Relaxed structures from a DFT study of interstitial B at the coincidence interface of B20 CoSi(001) with Ta-terminated WC-type TaN(0001)

They can include metastable forms and reference structures, such as a clean host or a free molecule. Learned potentials proposed many of the starting structures, and made any amorphous part.

A periodic cell (BCo80N63Si80Ta84), relaxed in r2SCAN with the first 74 atoms held:
308
Lattice="8.7644 0 0 -4.3822 17.5288 0 -0.3116 -1.0505 22.454" pbc="T T T"
Co 3.882 3.992 0.503
Co -0.502 4.121 0.508
Co 3.947 8.681 0.545
Co -0.561 8.758 0.528
Si 7.466 1.862 0.631
Si 3.067 6.29 0.577
Si -1.336 6.476 0.585
Si 2.982 1.716 0.663
Si 3.086 10.933 0.671
Si -1.466 11.014 0.71
Co -0.606 13.179 0.732
Co -0.593 17.106 0.742
Co 4.016 17.264 0.721
Co 4.055 13.082 0.756
Si 3.081 15.164 0.82
Si 1.692 13.062 0.906
Si -1.637 15.138 0.925
Si 1.684 17.248 0.906
Si 1.688 8.6 0.998
Si 1.69 4.043 1.128
Si 6.053 4.155 1.085
Co 0.833 6.434 1.306
Co 5.19 6.435 1.349
Si 6.054 8.641 1.275
Co 0.816 10.894 1.315
Co 5.2 1.917 1.366
Co 0.803 1.946 1.489
Co 0.853 15.151 1.524
Si -2.711 17.23 1.525
Co 5.17 10.843 1.577
Si -2.705 12.961 1.594
Co -3.662 15.147 1.78
N -0.018 4.941 19.437
N -0.019 -0.039 19.543
N 2.909 -0.026 19.532
N 5.828 0.007 19.532
N 7.292 2.448 19.5
N 1.429 2.474 19.473
N 4.379 2.505 19.486
N 2.913 4.954 19.464
N 5.825 4.983 19.461
N -1.473 7.415 19.494
N 1.437 7.44 19.463
N 4.38 7.473 19.518
N 0.001 9.927 19.483
N 2.921 9.933 19.542
N -2.922 9.959 19.544
N -1.463 12.439 19.6
N 1.44 12.474 19.552
N 4.381 12.469 19.633
N -2.93 14.991 19.624
N 0.008 15.025 19.561
N 2.909 14.967 19.618
Ta -1.467 4.138 20.834
Ta 2.89 1.722 20.862
Ta 2.886 6.648 20.875
Ta -1.422 9.074 20.869
Ta 4.372 -0.806 21.004
Ta 7.263 -0.847 20.96
Ta 0.023 1.628 21.005
Ta 5.803 1.726 21.044
Ta 1.437 4.118 21.017
Ta 4.364 4.226 20.956
Ta 0.008 6.552 20.969
Ta 5.821 6.644 21.05
Ta 1.441 9.048 21.025
Ta 4.381 9.159 21.033
Ta 0.008 11.543 21.02
Ta 2.894 11.606 20.99
Ta -1.439 14.159 20.99
Ta 1.46 -0.855 21.132
Ta 1.414 14.095 21.057
Ta -2.907 11.592 21.153
Ta 4.412 14.145 21.185
Co -1.412 5.439 2.609
Co 2.983 5.402 2.638
Co 7.327 0.993 2.729
Si 3.873 3.238 2.722
Si -0.545 3.275 2.723
Si -0.502 7.737 2.7
Si 3.85 7.714 2.708
Co -1.396 9.901 2.742
Co 2.938 9.852 2.701
Co 3.009 1.012 2.818
Si -0.477 12.112 2.866
Si 3.816 12.089 2.909
Co 2.928 14.168 2.883
Si -0.497 16.393 2.944
Co -1.399 14.216 2.982
Si 3.786 16.439 2.965
Si 0.838 5.488 3.444
Si 5.227 5.486 3.464
Si 0.83 9.912 3.522
Si 0.815 1.079 3.632
Si 5.228 1.054 3.579
Co 1.725 3.221 3.584
Co 6.097 3.216 3.562
Co 1.714 7.662 3.558
Co 6.107 7.662 3.56
Si 5.22 9.893 3.622
Si 0.835 14.234 3.712
Co -2.664 12.022 3.784
Co 1.696 12.018 3.775
Si -3.569 14.243 3.825
Co -2.671 16.376 3.827
Co 1.697 16.358 3.802
Co -0.492 4.173 4.812
Co 3.911 4.166 4.817
Si -1.355 6.328 4.845
Si 3.026 6.322 4.839
Co -0.494 8.578 4.861
Co 3.895 8.564 4.869
Co 3.901 -0.214 5.041
Co 8.26 -0.213 5.039
Si 3.015 1.919 4.97
Si 7.386 1.918 4.955
Si -1.346 10.703 5.041
Si 3.015 10.69 5.027
Co -0.49 12.93 5.081
Co 3.876 12.919 5.078
Si 3 15.065 5.149
Si -1.365 15.076 5.165
Si 1.641 4.134 5.66
Si 6.034 4.114 5.674
Co 0.763 6.386 5.69
Co 5.169 6.389 5.714
Si 1.643 8.528 5.71
Co 0.763 1.982 5.816
Co 5.173 1.964 5.817
Si 6.05 8.515 5.751
Si 1.617 -0.256 5.904
Co 0.764 10.744 5.899
Co 5.149 10.75 5.912
Si 1.644 12.872 5.936
Si 1.64 17.249 5.899
Si -2.735 12.878 5.951
Co -3.628 15.132 6.026
Co 0.769 15.114 6.006
Co -1.435 5.444 6.945
Co 2.969 5.454 6.94
Si 3.841 3.308 7.03
Co 2.935 1.08 7.133
Co 7.33 1.076 7.13
Si -0.573 3.304 7.097
Si -0.562 7.659 7.148
Si 3.854 7.692 7.079
Co 2.944 9.806 7.131
Co -1.43 9.799 7.152
Si -0.553 12.042 7.327
Si 3.829 12.041 7.337
Co -1.449 14.206 7.3
Co 2.942 14.197 7.286
Si -0.559 16.457 7.302
Si 3.818 16.473 7.367
Si 0.782 5.464 7.761
Si 5.253 5.515 7.819
Co 6.093 3.238 7.949
Co 1.688 3.313 7.88
Co 1.665 7.649 7.883
Si 5.204 1.145 7.992
Si 0.746 1.202 8.023
Co 6.098 7.6 8.007
Si 0.793 9.834 8.013
Si 5.228 9.862 8.017
Si 0.814 14.256 8.142
Co -2.678 11.992 8.197
Co 1.679 11.963 8.156
Si -3.596 14.287 8.158
Co 1.702 16.415 8.181
Co -2.716 16.479 8.164
Co 3.928 4.241 9.053
Co -0.691 4.293 9.195
Si 3.001 6.338 9.169
Co 3.883 8.547 9.23
Si 2.97 2.061 9.313
Co 3.844 -0.081 9.362
Co -0.544 8.53 9.366
Co 8.202 -0.048 9.527
Co -0.527 12.979 9.493
Co 3.838 12.968 9.511
Si 2.991 10.619 9.629
Si -1.399 15.214 9.626
Co 0.847 6.314 9.844
Si -1.378 10.724 9.763
Si 2.969 15.128 9.835
Si 7.325 2.114 9.878
Si -1.434 6.388 9.885
Si 1.949 4.294 9.97
Si 5.941 4.287 10.011
Co 5.003 2.171 10.124
Co 0.842 2.324 10.117
Co 4.994 6.372 10.073
Si 1.738 8.348 10.074
Si 5.957 8.456 10.136
Si 5.951 -0.048 10.207
Si 1.656 0.106 10.181
Si 1.605 12.803 10.249
Co 0.812 10.518 10.287
Co 5.164 10.673 10.286
Si -2.768 13 10.25
Co 0.721 15.205 10.319
Co -3.56 15.298 10.335
B 0.156 4.802 10.82
Ta 4.358 4.154 12.126
Ta 2.889 6.655 12.126
Ta 2.91 1.578 12.156
Ta 4.333 9.142 12.239
Ta -1.435 9.239 12.219
Ta -1.45 14.168 12.246
Ta -0.013 1.503 12.277
Ta 5.852 1.593 12.327
Ta 7.335 4.046 12.261
Ta -0.008 6.666 12.271
Ta 5.886 6.65 12.288
Ta 2.928 11.639 12.252
Ta 0.002 11.745 12.316
Ta 4.357 14.076 12.335
Ta 2.931 16.564 12.271
Ta -0.002 16.676 12.294
Ta 1.468 4.071 12.411
Ta 1.468 9.228 12.398
Ta -2.933 11.66 12.439
Ta 1.486 14.171 12.419
Ta -2.95 16.582 12.44
N 1.451 2.39 13.742
N 4.373 2.446 13.677
N 5.845 4.947 13.683
N 2.938 4.984 13.699
N -1.455 7.507 13.726
N 1.462 7.477 13.731
N 4.384 7.471 13.705
N -0.005 -0.102 13.821
N 2.914 -0.061 13.775
N 5.836 -0.086 13.774
N 7.319 2.432 13.765
N -0.014 4.975 13.753
N -0.014 10.019 13.774
N 2.939 9.986 13.781
N 5.838 9.961 13.762
N -1.461 12.502 13.817
N 1.456 12.469 13.811
N 4.388 12.456 13.848
N -2.927 14.927 13.816
N -0.009 14.987 13.785
N 2.937 14.954 13.837
Ta 4.38 4.124 15.117
Ta 2.924 6.634 15.13
Ta -0.007 1.604 15.194
Ta 2.919 1.614 15.155
Ta 5.837 1.613 15.182
Ta 1.459 4.12 15.179
Ta 7.299 4.121 15.157
Ta -0.003 6.64 15.162
Ta 5.84 6.632 15.153
Ta -1.464 9.142 15.178
Ta 1.458 9.139 15.206
Ta 4.383 9.133 15.185
Ta -0.005 11.649 15.23
Ta 2.921 11.64 15.23
Ta -1.462 14.142 15.237
Ta -0.006 16.643 15.212
Ta 2.915 16.634 15.225
Ta -2.921 11.639 15.26
Ta 1.457 14.138 15.258
Ta 4.381 14.131 15.266
Ta -2.923 16.63 15.251
N 7.295 2.446 16.62
N 1.454 2.45 16.617
N 4.376 2.461 16.601
N -0.005 4.96 16.601
N 2.921 4.962 16.587
N 5.83 4.962 16.588
N -1.47 7.461 16.609
N 1.458 7.462 16.608
N 4.379 7.465 16.608
N -0.004 9.969 16.645
N -0.008 -0.059 16.672
N 2.915 -0.051 16.655
N 5.835 -0.049 16.657
N 2.923 9.969 16.655
N 5.835 9.966 16.658
N -1.466 12.476 16.697
N 1.459 12.471 16.687
N 4.379 12.471 16.711
N -2.927 14.967 16.711
N -0.008 14.978 16.688
N 2.921 14.97 16.704
Ta -1.476 4.125 18.027
Ta 4.373 4.136 18.036
Ta -0.009 6.622 18.047
Ta 2.916 6.628 18.034
Ta -0.013 1.619 18.081
Ta 2.912 1.628 18.05
Ta 5.83 1.631 18.081
Ta 1.452 4.129 18.052
Ta 5.831 6.631 18.062
Ta -1.469 9.124 18.064
Ta 1.458 9.128 18.086
Ta 4.379 9.133 18.099
Ta -0.004 11.633 18.119
Ta 2.919 11.634 18.13
Ta -1.465 14.143 18.149
Ta 1.455 14.144 18.146
Ta -2.931 16.648 18.147
Ta 2.911 16.648 18.119
Ta -0.008 16.661 18.111
Ta -2.927 11.637 18.163
Ta 4.377 14.14 18.188

A periodic cell (BCo80N63Si80Ta84), relaxed in r2SCAN with the first 74 atoms held:
308
Lattice="8.7644 0 0 -4.3822 17.5288 0 -0.3116 -1.0505 22.454" pbc="T T T"
Co 3.882 3.992 0.503
Co -0.502 4.121 0.508
Co 3.947 8.681 0.545
Co -0.561 8.758 0.528
Si 7.466 1.862 0.631
Si 3.067 6.29 0.577
Si -1.336 6.476 0.585
Si 2.982 1.716 0.663
Si 3.086 10.933 0.671
Si -1.466 11.014 0.71
Co -0.606 13.179 0.732
Co -0.593 17.106 0.742
Co 4.016 17.264 0.721
Co 4.055 13.082 0.756
Si 3.081 15.164 0.82
Si 1.692 13.062 0.906
Si -1.637 15.138 0.925
Si 1.684 17.248 0.906
Si 1.688 8.6 0.998
Si 1.69 4.043 1.128
Si 6.053 4.155 1.085
Co 0.833 6.434 1.306
Co 5.19 6.435 1.349
Si 6.054 8.641 1.275
Co 0.816 10.894 1.315
Co 5.2 1.917 1.366
Co 0.803 1.946 1.489
Co 0.853 15.151 1.524
Si -2.711 17.23 1.525
Co 5.17 10.843 1.577
Si -2.705 12.961 1.594
Co -3.662 15.147 1.78
N -0.018 4.941 19.437
N -0.019 -0.039 19.543
N 2.909 -0.026 19.532
N 5.828 0.007 19.532
N 7.292 2.448 19.5
N 1.429 2.474 19.473
N 4.379 2.505 19.486
N 2.913 4.954 19.464
N 5.825 4.983 19.461
N -1.473 7.415 19.494
N 1.437 7.44 19.463
N 4.38 7.473 19.518
N 0.001 9.927 19.483
N 2.921 9.933 19.542
N -2.922 9.959 19.544
N -1.463 12.439 19.6
N 1.44 12.474 19.552
N 4.381 12.469 19.633
N -2.93 14.991 19.624
N 0.008 15.025 19.561
N 2.909 14.967 19.618
Ta -1.467 4.138 20.834
Ta 2.89 1.722 20.862
Ta 2.886 6.648 20.875
Ta -1.422 9.074 20.869
Ta 4.372 -0.806 21.004
Ta 7.263 -0.847 20.96
Ta 0.023 1.628 21.005
Ta 5.803 1.726 21.044
Ta 1.437 4.118 21.017
Ta 4.364 4.226 20.956
Ta 0.008 6.552 20.969
Ta 5.821 6.644 21.05
Ta 1.441 9.048 21.025
Ta 4.381 9.159 21.033
Ta 0.008 11.543 21.02
Ta 2.894 11.606 20.99
Ta -1.439 14.159 20.99
Ta 1.46 -0.855 21.132
Ta 1.414 14.095 21.057
Ta -2.907 11.592 21.153
Ta 4.412 14.145 21.185
Co -1.411 5.432 2.614
Co 2.983 5.394 2.644
Co 7.324 0.989 2.728
Si 3.873 3.234 2.728
Si -0.546 3.271 2.728
Si -0.502 7.72 2.708
Si 3.848 7.697 2.717
Co 2.939 9.832 2.7
Co -1.395 9.882 2.742
Co 3.01 1.009 2.819
Si -0.478 12.093 2.859
Si 3.813 12.072 2.903
Co 2.928 14.155 2.874
Si -0.497 16.388 2.938
Co -1.396 14.205 2.974
Si 3.781 16.433 2.959
Si 0.836 5.475 3.456
Si 5.227 5.471 3.473
Si 0.831 9.881 3.524
Si 5.227 1.048 3.579
Si 0.812 1.072 3.63
Co 1.724 3.215 3.594
Co 6.096 3.209 3.57
Co 1.715 7.635 3.577
Co 6.108 7.637 3.572
Si 5.216 9.863 3.619
Si 0.838 14.213 3.699
Co -2.664 11.991 3.772
Co 1.698 11.985 3.767
Si -3.571 14.222 3.812
Co 1.695 16.344 3.796
Co -2.674 16.367 3.817
Co 3.912 4.149 4.836
Co -0.496 4.16 4.829
Si -1.355 6.303 4.874
Si 3.025 6.295 4.864
Co -0.491 8.546 4.877
Co 3.896 8.531 4.888
Co 3.901 -0.23 5.032
Co 8.254 -0.228 5.03
Si 3.012 1.905 4.974
Si 7.383 1.909 4.958
Si -1.346 10.665 5.037
Si 3.015 10.655 5.03
Co -0.478 12.891 5.057
Co 3.871 12.886 5.064
Si 2.997 15.039 5.13
Si -1.357 15.058 5.126
Si 1.632 4.116 5.681
Si 6.042 4.093 5.698
Co 0.764 6.35 5.733
Co 5.171 6.354 5.737
Si 1.646 8.481 5.74
Co 5.174 1.945 5.827
Co 0.754 1.968 5.808
Si 6.05 8.478 5.766
Si 1.61 -0.276 5.89
Co 0.775 10.692 5.897
Co 5.151 10.704 5.91
Si -2.752 12.83 5.917
Si 1.648 12.831 5.921
Si 1.638 17.224 5.894
Co -3.636 15.099 5.993
Co 0.771 15.084 5.993
Si 3.845 3.278 7.041
Co -1.417 5.412 6.995
Co 2.955 5.42 6.975
Co 2.948 1.046 7.134
Co 7.319 1.056 7.117
Si -0.566 3.287 7.145
Si 3.853 7.648 7.112
Co 2.948 9.764 7.145
Si -0.556 7.624 7.17
Co -1.419 9.755 7.163
Co -1.423 14.122 7.195
Si -0.539 11.971 7.284
Si 3.837 12.006 7.333
Co 2.949 14.16 7.255
Si -0.548 16.437 7.28
Si 3.8 16.438 7.338
Si 5.254 5.48 7.838
Co 1.678 3.262 7.883
Si 0.772 5.444 7.86
Co 1.661 7.58 7.94
Si 5.203 1.111 8.007
Si 0.734 1.161 7.989
Co 6.113 3.208 7.983
Co 6.109 7.555 8.033
Si 0.804 9.782 8.026
Si 5.227 9.814 8.022
Si -3.607 14.237 8.108
Si 0.854 14.207 8.127
Co -2.738 16.468 8.111
Co -2.681 11.943 8.163
Co 1.703 11.916 8.15
Co 1.691 16.375 8.191
Co 3.948 4.196 9.061
Si 3.008 6.285 9.229
Si 2.973 2.004 9.301
Co -0.563 4.21 9.319
Co 3.894 8.511 9.261
Si -1.393 14.888 9.265
Co 3.78 -0.171 9.416
Co -0.514 8.464 9.403
Co -0.49 12.848 9.427
Co 8.169 -0.08 9.477
Co 3.849 12.979 9.523
Si -1.369 10.639 9.694
Si 3.003 10.589 9.654
Si 7.335 2.104 9.937
Si 1.929 4.227 9.918
Si -1.393 6.3 9.884
Si 5.974 4.242 10.026
Si 2.965 15.117 9.95
Co 4.997 2.132 10.117
Co 0.859 2.263 10.133
Co 0.898 6.196 10.063
Co 5.012 6.321 10.085
Si 1.746 8.3 10.1
Si 5.95 -0.068 10.207
Si 1.54 0.113 10.17
Si 5.978 8.399 10.158
Si 1.608 12.769 10.245
Si -2.736 12.912 10.243
Co 0.812 10.498 10.292
Co 5.188 10.645 10.288
Co -3.399 15.219 10.282
Co 0.591 15.192 10.304
B -1.52 16.151 10.803
Ta 2.934 1.626 12.145
Ta 4.35 4.155 12.116
Ta 2.899 6.65 12.133
Ta 7.336 4.074 12.233
Ta 4.339 9.155 12.247
Ta -1.441 9.255 12.223
Ta -1.461 14.185 12.244
Ta 0.004 1.527 12.282
Ta 5.871 1.609 12.334
Ta 1.417 4.156 12.303
Ta -0.026 6.693 12.27
Ta 5.877 6.664 12.297
Ta 2.938 11.649 12.251
Ta 0.002 11.765 12.311
Ta 4.363 14.1 12.33
Ta 2.957 16.591 12.304
Ta 1.471 9.248 12.396
Ta 1.495 14.184 12.406
Ta 0.065 16.707 12.358
Ta -2.937 11.663 12.454
Ta -2.95 16.621 12.497
N 1.458 2.436 13.706
N 4.375 2.464 13.676
N -0.025 5.01 13.726
N 2.917 4.987 13.665
N 5.838 4.96 13.671
N -1.467 7.528 13.733
N 1.455 7.492 13.724
N 4.382 7.484 13.712
N -0.01 -0.067 13.849
N 5.869 -0.056 13.811
N 2.931 -0.045 13.783
N 7.321 2.464 13.754
N -0.017 10.033 13.772
N 2.937 9.999 13.784
N 5.834 9.972 13.771
N -1.462 12.518 13.813
N 1.456 12.486 13.808
N 4.386 12.474 13.848
N -2.924 14.94 13.824
N 0 15.005 13.789
N 2.944 14.972 13.842
Ta 2.92 1.635 15.149
Ta 1.453 4.138 15.142
Ta 4.375 4.139 15.109
Ta 7.297 4.139 15.143
Ta 2.917 6.645 15.125
Ta -0.002 1.63 15.192
Ta 5.842 1.633 15.189
Ta 5.835 6.644 15.154
Ta -0.007 6.655 15.156
Ta 4.38 9.144 15.19
Ta -1.466 9.155 15.181
Ta 1.457 9.152 15.205
Ta -0.004 11.661 15.228
Ta 2.92 11.653 15.231
Ta -1.458 14.154 15.238
Ta 2.924 16.649 15.242
Ta 0.002 16.658 15.231
Ta -2.922 11.651 15.264
Ta 4.383 14.143 15.27
Ta 1.462 14.15 15.258
Ta -2.921 16.646 15.269
N 1.456 2.468 16.607
N 4.374 2.474 16.598
N 7.298 2.462 16.617
N -0.005 4.969 16.589
N 2.915 4.969 16.575
N 5.829 4.971 16.583
N -1.472 7.47 16.609
N 1.456 7.47 16.605
N 4.375 7.472 16.608
N -0.005 9.978 16.645
N -0.004 -0.045 16.68
N 2.919 -0.037 16.66
N 5.84 -0.036 16.665
N 2.922 9.977 16.656
N 5.834 9.974 16.661
N -1.465 12.485 16.697
N 1.459 12.479 16.687
N 4.379 12.479 16.713
N -2.925 14.976 16.715
N -0.005 14.985 16.691
N 2.923 14.977 16.709
Ta 2.913 1.637 18.049
Ta -1.475 4.132 18.023
Ta 1.451 4.135 18.044
Ta 4.372 4.142 18.032
Ta -0.01 6.626 18.044
Ta 2.914 6.631 18.031
Ta -0.012 1.628 18.081
Ta 5.831 1.638 18.083
Ta 5.829 6.635 18.061
Ta -1.47 9.128 18.065
Ta 1.458 9.132 18.086
Ta 4.378 9.137 18.1
Ta -0.004 11.638 18.119
Ta 2.919 11.638 18.131
Ta 1.456 14.148 18.148
Ta -0.007 16.666 18.116
Ta 2.913 16.654 18.124
Ta -2.927 11.641 18.164
Ta -1.463 14.147 18.15
Ta 4.378 14.144 18.19
Ta -2.93 16.654 18.152

A periodic cell (BCo80N63Si80Ta84), relaxed in r2SCAN with the first 74 atoms held:
308
Lattice="8.7644 0 0 -4.3822 17.5288 0 -0.3116 -1.0505 22.454" pbc="T T T"
Co 3.882 3.992 0.503
Co -0.502 4.121 0.508
Co 3.947 8.681 0.545
Co -0.561 8.758 0.528
Si 7.466 1.862 0.631
Si 3.067 6.29 0.577
Si -1.336 6.476 0.585
Si 2.982 1.716 0.663
Si 3.086 10.933 0.671
Si -1.466 11.014 0.71
Co -0.606 13.179 0.732
Co -0.593 17.106 0.742
Co 4.016 17.264 0.721
Co 4.055 13.082 0.756
Si 3.081 15.164 0.82
Si 1.692 13.062 0.906
Si -1.637 15.138 0.925
Si 1.684 17.248 0.906
Si 1.688 8.6 0.998
Si 1.69 4.043 1.128
Si 6.053 4.155 1.085
Co 0.833 6.434 1.306
Co 5.19 6.435 1.349
Si 6.054 8.641 1.275
Co 0.816 10.894 1.315
Co 5.2 1.917 1.366
Co 0.803 1.946 1.489
Co 0.853 15.151 1.524
Si -2.711 17.23 1.525
Co 5.17 10.843 1.577
Si -2.705 12.961 1.594
Co -3.662 15.147 1.78
N -0.018 4.941 19.437
N -0.019 -0.039 19.543
N 2.909 -0.026 19.532
N 5.828 0.007 19.532
N 7.292 2.448 19.5
N 1.429 2.474 19.473
N 4.379 2.505 19.486
N 2.913 4.954 19.464
N 5.825 4.983 19.461
N -1.473 7.415 19.494
N 1.437 7.44 19.463
N 4.38 7.473 19.518
N 0.001 9.927 19.483
N 2.921 9.933 19.542
N -2.922 9.959 19.544
N -1.463 12.439 19.6
N 1.44 12.474 19.552
N 4.381 12.469 19.633
N -2.93 14.991 19.624
N 0.008 15.025 19.561
N 2.909 14.967 19.618
Ta -1.467 4.138 20.834
Ta 2.89 1.722 20.862
Ta 2.886 6.648 20.875
Ta -1.422 9.074 20.869
Ta 4.372 -0.806 21.004
Ta 7.263 -0.847 20.96
Ta 0.023 1.628 21.005
Ta 5.803 1.726 21.044
Ta 1.437 4.118 21.017
Ta 4.364 4.226 20.956
Ta 0.008 6.552 20.969
Ta 5.821 6.644 21.05
Ta 1.441 9.048 21.025
Ta 4.381 9.159 21.033
Ta 0.008 11.543 21.02
Ta 2.894 11.606 20.99
Ta -1.439 14.159 20.99
Ta 1.46 -0.855 21.132
Ta 1.414 14.095 21.057
Ta -2.907 11.592 21.153
Ta 4.412 14.145 21.185
Co -1.403 5.441 2.612
Co 2.99 5.403 2.643
Co 7.336 1.008 2.736
Si 3.882 3.247 2.732
Si -0.535 3.283 2.733
Si -0.494 7.738 2.695
Si 3.854 7.715 2.705
Co -1.388 9.907 2.734
Co 2.945 9.857 2.697
Co 3.015 1.024 2.823
Si -0.468 12.129 2.855
Si 3.823 12.104 2.901
Co 2.934 14.184 2.884
Si -0.487 16.41 2.946
Co -1.393 14.231 2.979
Si 3.796 16.455 2.967
Si 0.847 5.495 3.454
Si 5.238 5.49 3.469
Si 0.84 9.924 3.511
Si 0.825 1.1 3.642
Si 5.239 1.077 3.587
Co 1.732 3.235 3.602
Co 6.107 3.23 3.579
Co 1.722 7.662 3.562
Co 6.117 7.663 3.557
Si 5.228 9.904 3.612
Si 0.845 14.26 3.708
Co -2.659 12.047 3.769
Co 1.703 12.04 3.759
Si -3.56 14.268 3.824
Co -2.663 16.4 3.83
Co 1.707 16.384 3.807
Co -0.477 4.19 4.833
Co 3.928 4.182 4.839
Si 3.037 6.327 4.846
Co -0.473 8.587 4.845
Si -1.337 6.334 4.857
Co 3.9 8.572 4.856
Co 3.917 -0.188 5.046
Co 8.275 -0.186 5.046
Si 3.033 1.945 4.983
Si 7.407 1.948 4.978
Si -1.324 10.731 4.991
Si 3.025 10.71 4.999
Co 3.882 12.944 5.063
Co -0.477 12.959 5.065
Si 3.014 15.095 5.146
Si -1.349 15.107 5.159
Si 6.067 4.137 5.704
Si 1.646 4.157 5.689
Co 0.785 6.395 5.72
Co 5.19 6.39 5.712
Si 1.658 8.542 5.708
Si 6.055 8.533 5.719
Co 0.775 2.016 5.84
Co 5.196 1.998 5.834
Si 1.638 -0.221 5.91
Si 6.043 -0.242 5.909
Co 0.78 10.775 5.869
Co 5.16 10.793 5.872
Si -2.719 12.915 5.93
Si 1.655 12.905 5.917
Co 0.784 15.148 6.001
Co -3.615 15.166 6.02
Co -1.385 5.47 6.987
Co 2.974 5.469 6.963
Si 3.869 7.709 7.043
Si 3.868 3.333 7.056
Si -0.544 7.701 7.094
Co -1.424 9.848 7.058
Co 2.964 9.848 7.097
Co 2.963 1.116 7.151
Co 7.362 1.115 7.153
Si -0.526 3.356 7.187
Si -0.542 12.077 7.299
Si 3.84 12.08 7.306
Co -1.431 14.239 7.29
Co 2.951 14.227 7.277
Si -0.534 16.49 7.306
Si 3.839 16.506 7.374
Si 5.279 5.545 7.823
Co 1.701 3.346 7.916
Si 0.796 5.551 7.883
Co 1.698 7.686 7.904
Si 0.783 1.219 8.041
Si 5.242 1.196 8.013
Co 6.151 3.292 8.014
Co 6.118 7.63 7.95
Si 0.812 9.851 7.961
Si 5.287 9.926 7.963
Co 1.672 11.987 8.139
Si -3.581 14.317 8.146
Si 0.826 14.286 8.135
Co -2.663 12.044 8.175
Co 1.727 16.447 8.188
Co -2.691 16.499 8.164
Co 3.962 4.272 9.073
Co 3.982 8.613 9.131
Si 3.033 6.351 9.152
Co -0.686 8.667 9.219
Si 3.023 2.098 9.342
Co 3.892 -0.05 9.366
Co -0.504 4.335 9.391
Si 3.013 10.688 9.525
Co -0.517 13.005 9.49
Co 3.842 12.997 9.484
Co 8.243 -0.014 9.551
Si -1.381 15.238 9.63
Si -1.394 10.824 9.771
Si 2.98 15.148 9.83
Si 7.386 2.172 9.904
Si 1.929 4.336 9.942
Si 6.004 4.372 10.042
Si -1.356 6.444 9.954
Co 0.946 6.429 10.094
Co 5.011 6.436 10.054
Si 2.073 8.425 10.097
Si 5.955 8.491 10.107
Si 5.985 -0.024 10.216
Si 1.714 0.1 10.184
Co 5.062 2.236 10.152
Co 0.91 2.309 10.165
Si 1.608 12.798 10.24
Si -2.775 13.023 10.247
Co 0.802 10.399 10.268
Co 5.155 10.717 10.259
Co 0.738 15.215 10.315
Co -3.55 15.298 10.331
B 0.161 8.231 10.815
Ta 4.347 4.143 12.133
Ta 2.906 1.581 12.167
Ta 2.911 6.558 12.159
Ta 4.32 9.107 12.209
Ta -1.447 9.224 12.214
Ta 2.919 11.601 12.233
Ta -1.45 14.158 12.24
Ta -0.02 1.497 12.275
Ta 5.844 1.572 12.341
Ta 7.311 4.016 12.262
Ta 1.382 4.106 12.313
Ta 5.875 6.602 12.289
Ta 0.01 11.726 12.31
Ta 4.35 14.063 12.33
Ta 2.929 16.554 12.277
Ta -0.008 16.665 12.289
Ta -0.065 6.537 12.372
Ta 1.479 9.18 12.446
Ta -2.943 11.653 12.427
Ta 1.483 14.156 12.412
Ta -2.96 16.58 12.44
N 1.445 2.398 13.712
N 4.36 2.434 13.688
N 2.904 4.944 13.687
N 5.827 4.919 13.697
N 1.442 7.443 13.742
N 4.375 7.448 13.701
N -1.464 7.49 13.738
N 5.834 9.944 13.748
N -0.01 -0.11 13.825
N 2.908 -0.07 13.772
N 5.83 -0.1 13.777
N 7.3 2.414 13.77
N -0.035 4.929 13.791
N -0.022 9.998 13.776
N 2.946 9.965 13.78
N 4.381 12.444 13.839
N -1.463 12.486 13.804
N 1.454 12.451 13.806
N -2.931 14.917 13.808
N 2.932 14.94 13.836
N -0.011 14.974 13.783
Ta 4.366 4.107 15.12
Ta 2.913 6.615 15.136
Ta -0.012 1.594 15.191
Ta 2.91 1.604 15.151
Ta 5.827 1.597 15.188
Ta 1.448 4.101 15.16
Ta 7.283 4.1 15.166
Ta -0.013 6.62 15.19
Ta 5.829 6.617 15.157
Ta -1.471 9.131 15.18
Ta 1.455 9.125 15.218
Ta 4.381 9.118 15.179
Ta -0.008 11.637 15.226
Ta 2.918 11.629 15.225
Ta -1.465 14.131 15.232
Ta -2.928 16.62 15.25
Ta -0.012 16.631 15.211
Ta 2.911 16.623 15.226
Ta -2.925 11.628 15.252
Ta 1.454 14.127 15.255
Ta 4.377 14.12 15.262
N 1.448 2.443 16.613
N 7.29 2.436 16.623
N 4.368 2.451 16.603
N -0.01 4.942 16.606
N 2.91 4.948 16.585
N 5.822 4.952 16.592
N -1.478 7.453 16.615
N 1.454 7.451 16.615
N 4.374 7.456 16.608
N -0.008 9.962 16.645
N -0.011 -0.067 16.671
N 2.911 -0.059 16.654
N 5.831 -0.059 16.658
N 2.923 9.96 16.653
N 5.831 9.957 16.653
N -1.469 12.467 16.692
N 1.457 12.462 16.684
N 4.376 12.463 16.706
N -2.93 14.959 16.708
N -0.011 14.97 16.685
N 2.919 14.961 16.702
Ta 2.909 1.623 18.049
Ta -1.479 4.119 18.03
Ta 4.369 4.13 18.037
Ta 2.913 6.622 18.036
Ta -0.015 1.614 18.08
Ta 5.827 1.625 18.082
Ta 1.448 4.122 18.051
Ta -0.013 6.616 18.053
Ta 5.827 6.626 18.064
Ta -1.472 9.12 18.066
Ta 1.457 9.124 18.089
Ta 4.377 9.129 18.098
Ta -0.006 11.63 18.118
Ta 2.918 11.63 18.128
Ta -1.466 14.138 18.147
Ta 1.453 14.14 18.145
Ta -2.933 16.643 18.146
Ta 2.91 16.643 18.119
Ta -0.01 16.656 18.111
Ta -2.929 11.633 18.16
Ta 4.376 14.135 18.186
